Computed values

low-cristobalite SiO2 (101) facet terminated by single silanols at 4.9/nm², surface O atom (bonded to Si, and to Si of the adsorbate; 0.1 Å above the adsorbate-free surface's top heavy atom) beside the adsorbed product of the step O-Si(SiCl3)Cl2* + H → O-Si(SiCl3)Cl* + HCl (earlier: Si2Cl6 binds at O-H and loses Cl as HCl; SiCl3 = trichlorosilyl), adsorbate coverage of 0.61 per nm² | PBEsol ΔSCF on r2SCAN+rVV10 geometries (remark: its lab check passed, but had no case like this; the product may have lower forms) | O 1s XPS binding energy referred to the vacuum level of the surface before adsorption and calibrated to a single measured peak 537.93 eV | oxygen 1s core-electron binding energy shift (ΔCEBE) from the same level in the substrate -0.02 eV